DFT results

formula & space group & system & functional & remark & surface energy per unit area [J/m^2] \\
\hline
zinc-blende BeTe & - & (110) surface, 6.0 Å thick & PBE & doubtful: it includes the strain energy of another functional's geometry & 0.4 \\
trigonal Te & No. 154 & (10-11) surface, 5.3 Å thick & PET-MAD-S 1.6 (machine-learned potential) & - & 0.3 \\
tetragonal TaNbRu₂ & No. 123 & (110) surface, 4.3 Å thick & PET-OMat-S (machine-learned potential) & - & 2.3 \\
rhombohedral HgIn & No. 166 & (11-20) surface, 7.4 Å thick & PET-OMat-S (machine-learned potential) & - & 0.3 \\
orthorhombic Mo₂Re & No. 69 & (100) surface, 7.8 Å thick & r2SCAN & doubtful: it includes the strain energy of another functional's geometry & 3.4 \\
rhombohedral TaSiC₂ & No. 160 & (11-20) surface, 6.4 Å thick & PBEsol & - & 2.1 \\
SrCdF4 & R-3m & (11-20) surface, 7.9 Å film & MACE-MPA-0 (machine-learned potential) & - & 0.5 \\
orthorhombic Ni₂GeSi & No. 26 & (010) surface, 5.7 Å thick & PBE & - & 1.9 \\
rock-salt AlAs & No. 225 & (001) surface, 8.0 Å thick & PET-OMAD-S (machine-learned potential) & - & 0.6 \\
GaBNSb & P3m1 & (11-20) surface, 3.4 Å film & PBE & doubtful: it includes the strain energy of another functional's geometry & 0.2 \\
ilmenite-type CoTiO₃ & - & (0001) surface, 14.0 Å thick & LDA+U & doubtful: it includes the strain energy of another functional's geometry & 1.4 \\
SrNi2As2 & I4/mmm & (100) surface, 4.2 Å film & PBE & - & 0.7 \\
orthorhombic ZrTiSi₂ & No. 31 & (100) surface, 3.7 Å thick & LDA & doubtful: it includes the strain energy of another functional's geometry & 2.2 \\
orthorhombic Au₃In & No. 59 & (001) surface, 10.3 Å thick & SevenNet-l3i5 (machine-learned potential) & - & 0.4 \\
zinc-blende GaSb & F-43m & (110) surface, 8.6 Å film & PBEsol & - & 0.6 \\
orthorhombic PtPdGeSi & No. 31 & (100) surface, 7.1 Å thick & optB88-vdW & doubtful: it includes the strain energy of another functional's geometry & 1.5 \\